Computed values

Q: What does r2SCAN give for a neutral vacancy on the Ni sublattice (next to 6 Al, 4 Ni and 2 Ti) in Al₄MoNi₂Ti (#25) (relative to the pure elements, supercell of 32 atoms)?
A: The defect formation energy is 1.29 eV.

Q: What does LDA give for a Pt-for-Pd substitution in Mg₂PdY (#63) (1/6 substitution)?
A: The density of states within about 0.4 eV of the Fermi level is 0.578 states/eV per atom.

Task: estimate the HSE12 result for Ni substituting for Pt in PtZn7 (Fm-3m) (1 in 4).
Answer: density of states within about 0.4 eV of the Fermi level 0.186 states/eV per atom

Q: What does r2SCAN give for a (110)-oriented Au₄Cu₅Ni surface (#123) (slab thickness = 8.2 Å)?
A: The surface energy is 1.42 J/m².

Q: What does HSE06 give for Cu substituting for Mg in MgAuAg3 (C2/c) (1 in 6) (remark: doubtful: it includes the strain energy of another functional's geometry)?
A: The substitution energy is 1.14 eV.

Q: What does HSE06 give for a neutral interstitial H atom in Ag₂Au₁₀La (#2) (relative to the pure elements, supercell of 26 atoms) (remark: doubtful: it includes the strain energy of another functional's geometry)?
A: The defect formation energy is 0.72 eV.

Q: What does PBEsol give for a film with its surfaces parallel to the (001) planes of NSc₂ (t ≈ 7 Å, outermost Sc atoms replaced with Al)?
A: The density of states within about 0.2 eV of the Fermi level is 0.368 states/eV per atom.

Task: estimate the vdW-DF result for Ta substituting for Zr in ZrNi2Si2 (I4/mmm) (1 in 5).
Answer: density of states within about 0.4 eV of the Fermi level 0.601 states/eV per atom

Q: What does r2SCAN give for an Al-for-Cd substitution (next to 4 S) in Cd₃S₂Se (#31) (1/12 substitution)?
A: The lattice constant a is 4.220 Å, the lattice constant b is 12.65 Å, the lattice constant c is 5.908 Å, the mean distance from the doped site to its 4 nearest neighbours is 2.307 Å and the change in volume per atom is -0.731 %.

Q: What does TM give for a (10-10) film of MgCd3Zn2S6 (about 12 Å thick ({11-20} on the underlying hexagonal axes), with Se for the outermost S)?
A: The ionization potential is 6.14 eV.

Task: estimate the HSE03 result for a (110)-oriented AsLa₂Te surface (#123) (slab thickness = 9.4 Å) (remark: doubtful: it includes the strain energy of another functional's geometry).
Answer: surface energy 0.45 J/m²

Q: What does PBEsol give for Ag₂Au₇ (#162)?
A: The volume is 16.9 Å³ per atom.

Task: estimate the HSE06 result for a Li-for-Zn substitution (next to 4 Ag, 2 Al and 6 Zn) in Ag₂AlZn₅ (#139) (1/20 substitution).
Answer: density of states within about 0.4 eV of the Fermi level 0.245 states/eV per atom

Q: What does PBEsol give for Mg2Zn3Se5 (I-4m2)?
A: The lowest optical phonon at the zone centre (negative if imaginary) is 41.36 cm⁻¹.

Q: What does PBEsol give for the (001) surface of CuBiO3 (P21/c) (4.2 Å film)?
A: The surface energy is 0.36 J/m².

Task: estimate the PBEsol result for a (100)-oriented Hg₂MgTe₃ surface (#36) (slab thickness = 6.9 Å).
Answer: ionization potential 5.54 eV

Q: What does r2SCAN+D3(BJ) give for an I-for-Se substitution (next to 2 Bi and 1 Sb) in BiSbSe₂Te (#2) (1/12 substitution)?
A: The lattice constant a is 4.253 Å, the lattice constant b is 7.288 Å, the lattice constant c is 10.29 Å, the mean distance from the doped site to its 3 nearest neighbours is 3.193 Å and the change in volume per atom is 2.904 %.

Q: What does PBEsol give for a (001)-oriented AgBaMg surface (#62) (slab thickness = 9.0 Å)?
A: The work function is 2.27 eV.

Q: What does EAM (force field) give for Mo₄TaW₃ (#71)?
A: The volume is 16.0 Å³ per atom.

Q: What does r2SCAN+D3(BJ) give for a Zn-for-B substitution (site 1 of 3) in AlBN₂ (#44) (12.5% Zn substitution)?
A: The calculated gap between filled and empty levels is 0.000 eV.

Task: estimate the vdW-DF2 result for ordered In₀.₅Ga₀.₅As₀.₅Sb₀.₅ (#31).
Answer: calculated gap between filled and empty levels 0.000 eV

Q: What does HSE06 give for F₂O₃Sr₄ (#12)?
A: The calculated smallest direct gap is 4.716 eV.

Task: estimate the r2SCAN result for a Li-for-Ag substitution (14-fold site) in Ag₃La₄Pd (#123) (1/12 substitution).
Answer: density of states within about 0.4 eV of the Fermi level 0.919 states/eV per atom

Q: What does LDA give for Zn4Te3Se (R-3m) (remark: doubtful: it includes the strain energy of another functional's geometry)?
A: The energy of formation is -0.36 eV per atom.

Q: What does MS-PBEl give for a W-for-Cd substitution in As₂Cd (#98) (1/8 substitution) (remark: doubtful: the moment doesn't fit the electron count, so bands are partly filled on this k-mesh)?
A: The net spin moment of the cell is 1.851 μB and the largest spin moment on one atom is 1.184 μB.

Task: estimate the r2SCAN result for Mg2Zn5Hg3S6Se4 (C2).
Answer: energy of formation -0.81 eV per atom

Q: What does TASK give for MnIr5 (P2/m)?
A: The net moment is 0.56 μB per atom.

Q: What does HSE06 give for a (111)-oriented Br₆Cs₂U surface (#225) (slab thickness = 6.4 Å) (remark: doubtful)?
A: The calculated band gap is 3.12 eV.

Task: estimate the PET-OMat-S (machine-learned potential) result for Au₂Mg₈Pd (#71).
Answer: bulk modulus 59 GPa

Task: estimate the HSE06 result for CaClNSr (#160).
Answer: mean electron mass 0.56 electron masses

Task: estimate the WC result for Al₄Mn (#87).
Answer: density of states within about 0.2 eV of the Fermi level 0.487 states/eV per atom, spin polarisation near the Fermi level -25.61 % and largest spin moment on one atom 1.483 μB

Task: estimate the PET-OMat-S (machine-learned potential) result for ordered Mo₀.₅W₀.₅Ni₂Si₃ (#6).
Answer: shear modulus (Hill average) 93.26 GPa, Young's modulus (Hill average) 238.6 GPa, highest zone-centre vibration of the computed cell 438.6 cm⁻¹, energy of mixing from MoNi2Si3 and WNi2Si3 in the Pmc21 structure -0.359 meV/atom, Poisson's ratio (Hill average) 0.279 and longitudinal speed of sound in a polycrystal 6.476 km/s